Computed values

1. SiMe3(NHSiMe3) adsorbed on bare GaN(10-10), adsorbed without dissociation, 0.55/nm²: r2SCAN+rVV10 (remark: at best metastable, as a reacted form is lower in r2SCAN+rVV10) E_def(surface) 0.35 eV, adsorbate preparation energy 0.73 eV, interaction energy between the deformed adsorbate and the deformed surface -2.73 eV, dispersion component of the adsorption energy from the nonlocal correlation functional -0.72 eV
2. C2H4 adsorbed on bare θ-TaN(0001), ending in Ta, coverage 1.12 per nm², intact: r2SCAN+rVV10 (remark: the surface is metastable, as it has a lower form) E_def(surface) 0.08 eV, adsorbate preparation energy 2.72 eV, interaction energy between the deformed adsorbate and the deformed surface -5.72 eV, dispersion component of the adsorption energy from the nonlocal correlation functional -0.32 eV, ZPE change on adsorption -0.02 eV, largest harmonic wavenumber of the adsorbed species 3052 cm^-1
3. Si2H6/GaAs(110), clean surface, adsorbed without dissociation, 0.74/nm²: r2SCAN+rVV10 E_def(surface) 0.03 eV, adsorbate preparation energy 0.07 eV, interaction energy between the deformed adsorbate and the deformed surface -0.72 eV, dispersion component of the adsorption energy from the nonlocal correlation functional -0.29 eV
4. CH4 adsorbed on a bare anatase TiO2(001) slab, adsorbed without dissociation, 0.78/nm²: r2SCAN+rVV10 (remark: the real surface's reconstruction is left out; the surface is metastable, as it has a lower form) E_def(surface) 0.00 eV, adsorbate preparation energy 0.00 eV, interaction energy between the deformed adsorbate and the deformed surface -0.21 eV, dispersion component of the adsorption energy from the nonlocal correlation functional -0.11 eV, ZPE change on adsorption 0.03 eV, largest harmonic wavenumber of the adsorbed species 3138 cm^-1
5. CF4/InP(110), clean surface, adsorbed without dissociation, 0.68/nm²: r2SCAN+rVV10 E_def(surface) 0.00 eV, adsorbate preparation energy 0.01 eV, interaction energy between the deformed adsorbate and the deformed surface -0.26 eV, dispersion component of the adsorption energy from the nonlocal correlation functional -0.16 eV, ZPE change on adsorption 0.01 eV, largest harmonic wavenumber of the adsorbed species 1258 cm^-1
6. ZrCl4 on the fully Ge–H terminated Ge(111) surface, adsorbed without dissociation, 0.80/nm²: r2SCAN+rVV10 E_def(surface) 0.03 eV, adsorbate preparation energy 0.09 eV, interaction energy between the deformed adsorbate and the deformed surface -0.55 eV, dispersion component of the adsorption energy from the nonlocal correlation functional -0.31 eV, ZPE change on adsorption 0.01 eV, largest harmonic wavenumber of the adsorbed species 408 cm^-1
7. ZnEt2 adsorbed on bare monoclinic ZrO2(001), adsorbed without dissociation, 0.93/nm²: r2SCAN+rVV10 (remark: the surface is metastable, as it has a lower form) E_def(surface) 0.60 eV, adsorbate preparation energy 0.88 eV, interaction energy between the deformed adsorbate and the deformed surface -3.35 eV, dispersion component of the adsorption energy from the nonlocal correlation functional -0.58 eV
8. RuCp2 adsorbed on bare zinc-blende ZnS(110), adsorbed without dissociation, 0.82/nm²: r2SCAN+rVV10 E_def(surface) 0.16 eV, adsorbate preparation energy 0.05 eV, interaction energy between the deformed adsorbate and the deformed surface -0.91 eV, dispersion component of the adsorption energy from the nonlocal correlation functional -0.43 eV
9. Hf(NMe2)4 adsorbed on AlN(0001), with three F for every four top Al atoms, adsorbed without dissociation, 1.00/nm²: r2SCAN+rVV10 (remark: partly dissociated, with a bond stretched by over 18%; the slab has an unscreened polarization field; a bond of the surface opens) E_def(surface) 2.76 eV, adsorbate preparation energy 3.11 eV, interaction energy between the deformed adsorbate and the deformed surface -11.10 eV, dispersion component of the adsorption energy from the nonlocal correlation functional -1.11 eV
10. atomic N adsorbed on graphite(0001), surface concentration 0.77E14 cm-2: r2SCAN+rVV10 E_def(surface) 1.00 eV, interaction energy between the deformed adsorbate and the deformed surface -1.39 eV, dispersion component of the adsorption energy from the nonlocal correlation functional -0.07 eV, ZPE change on adsorption 0.10 eV, largest harmonic wavenumber of the adsorbed species 1264 cm^-1
11. SF6 adsorption on clean P6_3mc ZnO(10-10), adsorbed without dissociation, 0.75/nm²: r2SCAN+rVV10 E_def(surface) 0.00 eV, adsorbate preparation energy 0.01 eV, interaction energy between the deformed adsorbate and the deformed surface -0.40 eV, dispersion component of the adsorption energy from the nonlocal correlation functional -0.24 eV
12. acetylacetone (enol) adsorbed on bare amorphous HfO2, adsorbed without dissociation, 0.84/nm²: r2SCAN+rVV10 (remark: one small patch, and a learned potential made the glass; at best metastable, as a reacted form is lower in r2SCAN+rVV10) E_def(surface) 1.59 eV, adsorbate preparation energy 3.03 eV, interaction energy between the deformed adsorbate and the deformed surface -7.01 eV, dispersion component of the adsorption energy from the nonlocal correlation functional -0.53 eV
13. CH3CH2OH on clean Cu(110), adsorbed without dissociation, 0.93/nm²: r2SCAN+rVV10 E_def(surface) 0.02 eV, adsorbate preparation energy 0.02 eV, interaction energy between the deformed adsorbate and the deformed surface -0.91 eV, dispersion component of the adsorption energy from the nonlocal correlation functional -0.27 eV
14. CoCp2 adsorbed on Si(111), with one CH3 on each top Si atom, adsorbed without dissociation, 0.87/nm²: r2SCAN+rVV10 E_def(surface) 0.00 eV, adsorbate preparation energy 0.00 eV, interaction energy between the deformed adsorbate and the deformed surface -0.37 eV, dispersion component of the adsorption energy from the nonlocal correlation functional -0.30 eV
15. CoCp(CO)2 adsorbed on fluorinated bixbyite In2O3(111), with 3.4 bridging F per nm², adsorbed without dissociation, 0.56/nm²: r2SCAN+rVV10 E_def(surface) 0.15 eV, adsorbate preparation energy 0.11 eV, interaction energy between the deformed adsorbate and the deformed surface -1.47 eV, dispersion component of the adsorption energy from the nonlocal correlation functional -0.57 eV
16. SiH2Cl2 on F-terminated TiN(111), with a full F layer occupying the next N layer's sites, adsorbed without dissociation, 1.08/nm²: r2SCAN+rVV10 (remark: an idealized termination) E_def(surface) 0.00 eV, adsorbate preparation energy 0.00 eV, interaction energy between the deformed adsorbate and the deformed surface -0.32 eV, dispersion component of the adsorption energy from the nonlocal correlation functional -0.25 eV, ZPE change on adsorption 0.01 eV, largest harmonic wavenumber of the adsorbed species 2278 cm^-1
17. NH2 adsorbed on bare 4H-SiC(11-20), coverage 0.93 per nm², intact: r2SCAN+rVV10 E_def(surface) 0.98 eV, adsorbate preparation energy 0.03 eV, interaction energy between the deformed adsorbate and the deformed surface -4.46 eV, dispersion component of the adsorption energy from the nonlocal correlation functional -0.12 eV, ZPE change on adsorption 0.19 eV, largest harmonic wavenumber of the adsorbed species 3592 cm^-1
18. EtOH adsorbed on fluorinated MgO(111), with 13.1 bridging F per nm², adsorbed without dissociation, 1.09/nm²: r2SCAN+rVV10 E_def(surface) 0.02 eV, adsorbate preparation energy 0.00 eV, interaction energy between the deformed adsorbate and the deformed surface -0.28 eV, dispersion component of the adsorption energy from the nonlocal correlation functional -0.16 eV
19. ClF3 adsorbed at the hydroxylated (111) facet of bixbyite-structured Y2O3 bearing 3.1 bridging OH groups per nm², adsorbed without dissociation, 0.52/nm²: r2SCAN+rVV10 (remark: at best metastable, as a reacted form is lower in r2SCAN+rVV10) E_def(surface) 0.81 eV, adsorbate preparation energy 0.95 eV, interaction energy between the deformed adsorbate and the deformed surface -4.21 eV, dispersion component of the adsorption energy from the nonlocal correlation functional -0.23 eV, ZPE change on adsorption 0.01 eV, largest harmonic wavenumber of the adsorbed species 554 cm^-1
20. InMe3 adsorbed on β-Si3N4(10-10) with 4.5 NH2 and 4.5 NH per nm², coverage 0.76 per nm², intact: r2SCAN+rVV10 E_def(surface) 0.32 eV, adsorbate preparation energy 0.27 eV, interaction energy between the deformed adsorbate and the deformed surface -1.86 eV, dispersion component of the adsorption energy from the nonlocal correlation functional -0.40 eV
21. PH3 on the bare nickel (100) surface, adsorbed without dissociation, 1.04/nm²: r2SCAN+rVV10 (remark: at best metastable, as a reacted form is lower in r2SCAN+rVV10) E_def(surface) 0.04 eV, adsorbate preparation energy 0.04 eV, interaction energy between the deformed adsorbate and the deformed surface -1.78 eV, dispersion component of the adsorption energy from the nonlocal correlation functional -0.22 eV, ZPE change on adsorption 0.08 eV, largest harmonic wavenumber of the adsorbed species 2390 cm^-1
22. HBr adsorbate on a clean amorphous Al2O3 substrate, adsorbed without dissociation, 0.90/nm²: r2SCAN+rVV10 (remark: one small patch, and a learned potential made the glass; at best metastable, as a reacted form is lower in r2SCAN+rVV10) E_def(surface) 0.13 eV, adsorbate preparation energy 0.01 eV, interaction energy between the deformed adsorbate and the deformed surface -0.73 eV, dispersion component of the adsorption energy from the nonlocal correlation functional -0.19 eV, ZPE change on adsorption 0.05 eV, largest harmonic wavenumber of the adsorbed species 2259 cm^-1
23. CO2 adsorbed on bare In0.5Ga0.5As(110), coverage 0.69 per nm², intact: r2SCAN+rVV10 (remark: the alloy is an ordered stand-in) E_def(surface) 0.01 eV, adsorbate preparation energy 0.00 eV, interaction energy between the deformed adsorbate and the deformed surface -0.36 eV, dispersion component of the adsorption energy from the nonlocal correlation functional -0.15 eV, ZPE change on adsorption 0.01 eV, largest harmonic wavenumber of the adsorbed species 2383 cm^-1
24. CO2 on the bare palladium (111) surface, adsorbed without dissociation, 0.95/nm²: r2SCAN+rVV10 E_def(surface) 0.00 eV, adsorbate preparation energy 0.00 eV, interaction energy between the deformed adsorbate and the deformed surface -0.29 eV, dispersion component of the adsorption energy from the nonlocal correlation functional -0.17 eV, ZPE change on adsorption 0.00 eV, largest harmonic wavenumber of the adsorbed species 2376 cm^-1
25. dicobalt hexacarbonyl tert-butylacetylene adsorbed on bare W(110), coverage 0.67 per nm², intact: r2SCAN+rVV10 (remark: partly dissociated, with a bond stretched by over 18%) E_def(surface) 1.51 eV, interaction energy between the deformed adsorbate and the deformed surface -23.15 eV
26. O2 on the bare gold (111) surface, adsorbed without dissociation, 0.86/nm²: r2SCAN+rVV10 (remark: the real surface's reconstruction is left out) E_def(surface) 0.00 eV, adsorbate preparation energy 0.00 eV, interaction energy between the deformed adsorbate and the deformed surface -0.16 eV, dispersion component of the adsorption energy from the nonlocal correlation functional -0.11 eV, ZPE change on adsorption 0.01 eV, largest harmonic wavenumber of the adsorbed species 1587 cm^-1
27. SiF4 on bare h-La2O3(0001), adsorbed without dissociation, 0.83/nm²: r2SCAN+rVV10 E_def(surface) 0.96 eV, adsorbate preparation energy 3.60 eV, interaction energy between the deformed adsorbate and the deformed surface -6.53 eV, dispersion component of the adsorption energy from the nonlocal correlation functional -0.29 eV, ZPE change on adsorption 0.02 eV, largest harmonic wavenumber of the adsorbed species 968 cm^-1
28. HBr on the α-cristobalite SiO2(101) facet with 4.9 NH2 moieties per nm², adsorbed without dissociation, 0.61/nm²: r2SCAN+rVV10 (remark: the surface is metastable, as it has a lower form; at best metastable, as a reacted form is lower in r2SCAN+rVV10) E_def(surface) 0.04 eV, adsorbate preparation energy 0.01 eV, interaction energy between the deformed adsorbate and the deformed surface -0.48 eV, dispersion component of the adsorption energy from the nonlocal correlation functional -0.14 eV, ZPE change on adsorption 0.04 eV, largest harmonic wavenumber of the adsorbed species 2270 cm^-1